formula & space group & functional & ΔE$_{f}$ [eV atom⁻¹] \\
\hline
ThSiTe & I4/mmm & r2SCAN+rVV10 & -1.02 \\
La$_{2}$AuSi & Amm2 & r²SCAN & -0.82 \\
ScZr$_{2}$W$_{6}$ & P$\bar{3}$m1 & r²SCAN & -0.06 \\
LiSrBr$_{2}$Cl & Pnma & r2SCAN+rVV10 & -2.31 \\
PbAlF$_{5}$ & C2/c & r²SCAN & -3.29 \\
BaAlSi & P6$_{3}$/mmc & r2SCAN+rVV10 & -0.49 \\
CoBe$_{3}$Al$_{2}$ & R3m & r²SCAN & -0.09 \\
Na3Al3(PO4)4 & P-1 & r²SCAN & -2.70 \\